Calculated properties

r2SCAN + spin-orbit coupling run on Ba3Sc2WO9 (P-3m1), holes finished: Seebeck coefficient at 900 K (doping 1e+18 per cm³) = 848 μV/K, Seebeck coefficient at 900 K (doping 1e+19 per cm³) = 650 μV/K, Seebeck coefficient at 900 K (doping 1e+20 per cm³) = 452 μV/K, Seebeck coefficient at 900 K (doping 1e+21 per cm³) = 255 μV/K
HSE06 + spin-orbit coupling run on C12H6N4O2Zn (Pc), electrons finished: Seebeck coefficient at 900 K (doping 1e+18 per cm³) = -750 μV/K, Seebeck coefficient at 900 K (doping 1e+19 per cm³) = -552 μV/K, Seebeck coefficient at 900 K (doping 1e+20 per cm³) = -352 μV/K, Seebeck coefficient at 900 K (doping 1e+21 per cm³) = -146 μV/K
r2SCAN + spin-orbit coupling run on microcline (KAlSi3O8), n-type carriers finished: Seebeck coefficient at 900 K (doping 1e+18 per cm³) = -548 μV/K, Seebeck coefficient at 900 K (doping 1e+19 per cm³) = -352 μV/K, Seebeck coefficient at 900 K (doping 1e+20 per cm³) = -167 μV/K
HSE06 + spin-orbit coupling run on K2Au2SnS4 (P-1, triclinic), holes finished: Seebeck coefficient at 900 K (doping 1e+18 per cm³) = 665 μV/K, Seebeck coefficient at 900 K (doping 1e+19 per cm³) = 467 μV/K, Seebeck coefficient at 900 K (doping 1e+20 per cm³) = 272 μV/K, Seebeck coefficient at 900 K (doping 1e+21 per cm³) = 94 μV/K
HSE06 + spin-orbit coupling run on InF2 (C2/c), holes finished: Seebeck coefficient at 900 K (doping 1e+18 per cm³) = 682 μV/K, Seebeck coefficient at 900 K (doping 1e+19 per cm³) = 484 μV/K, Seebeck coefficient at 900 K (doping 1e+20 per cm³) = 287 μV/K, Seebeck coefficient at 900 K (doping 1e+21 per cm³) = 100 μV/K
HSE06 + spin-orbit coupling run on Sr2Si5N8 (Pmn2_1, orthorhombic), holes finished: Seebeck coefficient at 900 K (doping 1e+18 per cm³) = 757 μV/K, Seebeck coefficient at 900 K (doping 1e+19 per cm³) = 559 μV/K, Seebeck coefficient at 900 K (doping 1e+20 per cm³) = 361 μV/K, Seebeck coefficient at 900 K (doping 1e+21 per cm³) = 172 μV/K
r2SCAN + spin-orbit coupling run on NaNb3O8 (Ibam, orthorhombic), holes finished: Seebeck coefficient at 900 K (doping 1e+18 per cm³) = 786 μV/K, Seebeck coefficient at 900 K (doping 1e+19 per cm³) = 588 μV/K, Seebeck coefficient at 900 K (doping 1e+20 per cm³) = 390 μV/K, Seebeck coefficient at 900 K (doping 1e+21 per cm³) = 191 μV/K
HSE06 + spin-orbit coupling run on MgCN2 (P63/mmc), holes finished: Seebeck coefficient at 900 K (doping 1e+18 per cm³) = 789 μV/K, Seebeck coefficient at 900 K (doping 1e+19 per cm³) = 591 μV/K, Seebeck coefficient at 900 K (doping 1e+20 per cm³) = 393 μV/K, Seebeck coefficient at 900 K (doping 1e+21 per cm³) = 203 μV/K
r2SCAN + spin-orbit coupling run on CaSc2Se4 (P2/m, monoclinic), n-type carriers (remark: The undoped crystal's own electrons and holes change the coefficient by 10 μV/K or more up to 10¹⁸ per cm³ at 900 K, and the second set's often at heavier doping and lower temperature too. Those values hang on the gap, and on giving electrons and holes the same relaxation time. r2SCAN usually makes a gap too narrow. HSE06 gives these bands a gap of 1.42 eV) finished: Seebeck coefficient at 900 K (doping 1e+18 per cm³) = -571 μV/K, Seebeck coefficient at 900 K (doping 1e+19 per cm³) = -449 μV/K, Seebeck coefficient at 900 K (doping 1e+20 per cm³) = -260 μV/K, Seebeck coefficient at 900 K (doping 1e+21 per cm³) = -108 μV/K
r2SCAN + spin-orbit coupling run on Cu2SiTe2Se (Cmc21), electrons (remark: The undoped crystal's own electrons and holes change the coefficient by 10 μV/K or more up to 10¹⁹ per cm³ at 600 K and up to 10²⁰ at 900 K, and the second set's often at heavier doping and lower temperature too. Those values hang on the gap, and on giving electrons and holes the same relaxation time. r2SCAN usually makes a gap too narrow. HSE06 gives these bands a gap of 0.94 eV) finished: Seebeck coefficient at 900 K (doping 1e+18 per cm³) = -84 μV/K, Seebeck coefficient at 900 K (doping 1e+19 per cm³) = -194 μV/K, Seebeck coefficient at 900 K (doping 1e+20 per cm³) = -270 μV/K, Seebeck coefficient at 900 K (doping 1e+21 per cm³) = -109 μV/K
r2SCAN + spin-orbit coupling run on cubic ZrP2O7 (Pa-3, cubic), holes (remark: The holes are so heavy that they may hop rather than move in bands, which the calculation assumes) finished: Seebeck coefficient at 900 K (doping 1e+18 per cm³) = 863 μV/K, Seebeck coefficient at 900 K (doping 1e+19 per cm³) = 664 μV/K, Seebeck coefficient at 900 K (doping 1e+20 per cm³) = 466 μV/K, Seebeck coefficient at 900 K (doping 1e+21 per cm³) = 269 μV/K
HSE06 + spin-orbit coupling run on Mg4SnGe (R-3m, rhombohedral), n-type carriers finished: Seebeck coefficient at 900 K (doping 1e+18 per cm³) = -88 μV/K, Seebeck coefficient at 900 K (doping 1e+19 per cm³) = -129 μV/K, Seebeck coefficient at 900 K (doping 1e+20 per cm³) = -232 μV/K, Seebeck coefficient at 900 K (doping 1e+21 per cm³) = -112 μV/K
HSE06 + spin-orbit coupling run on Cu2HgSnSe2S2 (Fmm2, orthorhombic), n-type carriers finished: Seebeck coefficient at 900 K (doping 1e+18 per cm³) = -258 μV/K, Seebeck coefficient at 900 K (doping 1e+19 per cm³) = -180 μV/K, Seebeck coefficient at 900 K (doping 1e+20 per cm³) = -85 μV/K
r2SCAN + spin-orbit coupling run on half-Heusler NbIrSn, n-type carriers (remark: The undoped crystal's own electrons and holes change the coefficient by 10 μV/K or more up to 10¹⁸ per cm³ at 900 K, and the second set's often at heavier doping and lower temperature too. Those values hang on the gap, and on giving electrons and holes the same relaxation time. HSE06 gives these bands a gap of 1.24 eV) finished: Seebeck coefficient at 900 K (doping 1e+18 per cm³) = -338 μV/K, Seebeck coefficient at 900 K (doping 1e+19 per cm³) = -387 μV/K, Seebeck coefficient at 900 K (doping 1e+20 per cm³) = -211 μV/K, Seebeck coefficient at 900 K (doping 1e+21 per cm³) = -91 μV/K
HSE06 + spin-orbit coupling run on Ba2ZnB6O12 (P-1, triclinic), holes finished: Seebeck coefficient at 900 K (doping 1e+18 per cm³) = 715 μV/K, Seebeck coefficient at 900 K (doping 1e+19 per cm³) = 517 μV/K, Seebeck coefficient at 900 K (doping 1e+20 per cm³) = 317 μV/K, Seebeck coefficient at 900 K (doping 1e+21 per cm³) = 111 μV/K
r2SCAN + spin-orbit coupling run on CaAl2SiO6 (Cc, monoclinic), holes (remark: The holes are so heavy that they may hop rather than move in bands, which the calculation assumes) finished: Seebeck coefficient at 900 K (doping 1e+18 per cm³) = 877 μV/K, Seebeck coefficient at 900 K (doping 1e+19 per cm³) = 679 μV/K, Seebeck coefficient at 900 K (doping 1e+20 per cm³) = 480 μV/K, Seebeck coefficient at 900 K (doping 1e+21 per cm³) = 281 μV/K
r2SCAN + spin-orbit coupling run on Sc3AsTe3 (P21/m), holes (remark: The undoped crystal's own electrons and holes change the coefficient by 10 μV/K or more up to 10²⁰ per cm³ at 300 K, up to 10²¹ at 600 K and up to 10²¹ at 900 K, and the second set's often at heavier doping and lower temperature too. Those values, of which some even have their sign reversed, hang on the overlap, and on giving electrons and holes the same relaxation time. r2SCAN can close a real gap) finished: Seebeck coefficient at 900 K (doping 1e+18 per cm³) = -22 μV/K, Seebeck coefficient at 900 K (doping 1e+19 per cm³) = -22 μV/K, Seebeck coefficient at 900 K (doping 1e+20 per cm³) = -17 μV/K, Seebeck coefficient at 900 K (doping 1e+21 per cm³) = 14 μV/K
HSE06 + spin-orbit coupling run on STAS (Sr3Al3TaSi2O14), holes finished: Seebeck coefficient at 900 K (doping 1e+18 per cm³) = 810 μV/K, Seebeck coefficient at 900 K (doping 1e+19 per cm³) = 612 μV/K, Seebeck coefficient at 900 K (doping 1e+20 per cm³) = 413 μV/K, Seebeck coefficient at 900 K (doping 1e+21 per cm³) = 214 μV/K
HSE06 + spin-orbit coupling run on BeP2 (P21/c), electrons finished: Seebeck coefficient at 900 K (doping 1e+18 per cm³) = -655 μV/K, Seebeck coefficient at 900 K (doping 1e+19 per cm³) = -457 μV/K, Seebeck coefficient at 900 K (doping 1e+20 per cm³) = -264 μV/K, Seebeck coefficient at 900 K (doping 1e+21 per cm³) = -104 μV/K
HSE06 + spin-orbit coupling run on C2H8NNaO6P2 (P-1, triclinic), n-type carriers finished: Seebeck coefficient at 900 K (doping 1e+18 per cm³) = -606 μV/K, Seebeck coefficient at 900 K (doping 1e+19 per cm³) = -409 μV/K, Seebeck coefficient at 900 K (doping 1e+20 per cm³) = -217 μV/K, Seebeck coefficient at 900 K (doping 1e+21 per cm³) = -59 μV/K
r2SCAN + spin-orbit coupling run on Ba2LaNbO6 (C2/m, monoclinic), n-type carriers finished: Seebeck coefficient at 900 K (doping 1e+18 per cm³) = -751 μV/K, Seebeck coefficient at 900 K (doping 1e+19 per cm³) = -553 μV/K, Seebeck coefficient at 900 K (doping 1e+20 per cm³) = -357 μV/K, Seebeck coefficient at 900 K (doping 1e+21 per cm³) = -175 μV/K
r2SCAN + spin-orbit coupling run on SrIn (Fdd2, orthorhombic), n-type carriers (remark: The undoped crystal's own electrons and holes change the coefficient by 10 μV/K or more up to 10²⁰ per cm³ at 300 K, up to 10²⁰ at 600 K and up to 10²¹ at 900 K, and the second set's often at heavier doping and lower temperature too. Those values hang on the overlap, and on giving electrons and holes the same relaxation time. r2SCAN can close a real gap. HSE06 gives these bands no gap) finished: Seebeck coefficient at 900 K (doping 1e+18 per cm³) = -70 μV/K, Seebeck coefficient at 900 K (doping 1e+19 per cm³) = -71 μV/K, Seebeck coefficient at 900 K (doping 1e+20 per cm³) = -78 μV/K, Seebeck coefficient at 900 K (doping 1e+21 per cm³) = -86 μV/K
r2SCAN + spin-orbit coupling run on SnTa3S6 (P6_3/mcm, hexagonal), holes (remark: The undoped crystal's own electrons and holes change the coefficient by 10 μV/K or more up to 10²¹ per cm³ at 300 K, up to 10²¹ at 600 K and up to 10²¹ at 900 K, and the second set's often at heavier doping and lower temperature too. Those values hang on the overlap, and on giving electrons and holes the same relaxation time. r2SCAN can close a real gap. HSE06 gives these bands no gap) finished: Seebeck coefficient at 900 K (doping 1e+18 per cm³) = 32 μV/K, Seebeck coefficient at 900 K (doping 1e+19 per cm³) = 32 μV/K, Seebeck coefficient at 900 K (doping 1e+20 per cm³) = 31 μV/K, Seebeck coefficient at 900 K (doping 1e+21 per cm³) = 25 μV/K
HSE06 + spin-orbit coupling run on ZnGeAsP (Cc, monoclinic), holes finished: Seebeck coefficient at 900 K (doping 1e+18 per cm³) = 642 μV/K, Seebeck coefficient at 900 K (doping 1e+19 per cm³) = 445 μV/K, Seebeck coefficient at 900 K (doping 1e+20 per cm³) = 259 μV/K, Seebeck coefficient at 900 K (doping 1e+21 per cm³) = 110 μV/K
r2SCAN + spin-orbit coupling run on ScRuP (P-62m, hexagonal), holes (remark: The undoped crystal's own electrons and holes change the coefficient by 10 μV/K or more up to 10²¹ per cm³ at 300 K, up to 10²¹ at 600 K and up to 10²¹ at 900 K, and the second set's often at heavier doping and lower temperature too. Those values, of which some even have their sign reversed, hang on the overlap, and on giving electrons and holes the same relaxation time. r2SCAN can close a real gap. HSE06 gives these bands no gap) finished: Seebeck coefficient at 900 K (doping 1e+18 per cm³) = -1 μV/K, Seebeck coefficient at 900 K (doping 1e+19 per cm³) = -1 μV/K, Seebeck coefficient at 900 K (doping 1e+20 per cm³) = -1 μV/K, Seebeck coefficient at 900 K (doping 1e+21 per cm³) = -3 μV/K
r2SCAN + spin-orbit coupling run on Sr5Te4Se (I4/mmm, tetragonal), n-type carriers finished: Seebeck coefficient at 900 K (doping 1e+18 per cm³) = -625 μV/K, Seebeck coefficient at 900 K (doping 1e+19 per cm³) = -427 μV/K, Seebeck coefficient at 900 K (doping 1e+20 per cm³) = -235 μV/K, Seebeck coefficient at 900 K (doping 1e+21 per cm³) = -81 μV/K
r2SCAN + spin-orbit coupling run on ErAgSi (P-62m, hexagonal), holes (remark: The undoped crystal's own electrons and holes change the coefficient by 10 μV/K or more up to 10²¹ per cm³ at 300 K, up to 10²¹ at 600 K and up to 10²¹ at 900 K, and the second set's often at heavier doping and lower temperature too. Those values, of which some even have their sign reversed, hang on the overlap, and on giving electrons and holes the same relaxation time. r2SCAN can close a real gap. In the DFT code and without spin-orbit coupling, HSE06 gives these bands no gap) finished: Seebeck coefficient at 900 K (doping 1e+18 per cm³) = -7 μV/K, Seebeck coefficient at 900 K (doping 1e+19 per cm³) = -6 μV/K, Seebeck coefficient at 900 K (doping 1e+20 per cm³) = -1 μV/K, Seebeck coefficient at 900 K (doping 1e+21 per cm³) = 50 μV/K
r2SCAN + spin-orbit coupling run on Th(NO3)2(OH)2·2H2O (C2/c), holes (remark: The holes are so heavy that they may hop rather than move in bands, which the calculation assumes) finished: Seebeck coefficient at 900 K (doping 1e+18 per cm³) = 867 μV/K, Seebeck coefficient at 900 K (doping 1e+19 per cm³) = 669 μV/K, Seebeck coefficient at 900 K (doping 1e+20 per cm³) = 471 μV/K, Seebeck coefficient at 900 K (doping 1e+21 per cm³) = 271 μV/K
HSE06 + spin-orbit coupling run on Ga2S3 (Cm, monoclinic), holes finished: Seebeck coefficient at 900 K (doping 1e+18 per cm³) = 734 μV/K, Seebeck coefficient at 900 K (doping 1e+19 per cm³) = 536 μV/K, Seebeck coefficient at 900 K (doping 1e+20 per cm³) = 337 μV/K, Seebeck coefficient at 900 K (doping 1e+21 per cm³) = 142 μV/K
HSE06 + spin-orbit coupling run on K2LiVO4 (C2/m, monoclinic), n-type carriers (remark: The electrons are so heavy that they may hop rather than move in bands, which the calculation assumes) finished: Seebeck coefficient at 900 K (doping 1e+18 per cm³) = -855 μV/K, Seebeck coefficient at 900 K (doping 1e+19 per cm³) = -657 μV/K, Seebeck coefficient at 900 K (doping 1e+20 per cm³) = -458 μV/K, Seebeck coefficient at 900 K (doping 1e+21 per cm³) = -260 μV/K
HSE06 + spin-orbit coupling run on cubic ZnZrF6, holes finished: Seebeck coefficient at 900 K (doping 1e+18 per cm³) = 848 μV/K, Seebeck coefficient at 900 K (doping 1e+19 per cm³) = 650 μV/K, Seebeck coefficient at 900 K (doping 1e+20 per cm³) = 451 μV/K, Seebeck coefficient at 900 K (doping 1e+21 per cm³) = 252 μV/K
r2SCAN + spin-orbit coupling run on T2-MgAl2C2, holes finished: Seebeck coefficient at 900 K (doping 1e+18 per cm³) = 712 μV/K, Seebeck coefficient at 900 K (doping 1e+19 per cm³) = 514 μV/K, Seebeck coefficient at 900 K (doping 1e+20 per cm³) = 317 μV/K, Seebeck coefficient at 900 K (doping 1e+21 per cm³) = 134 μV/K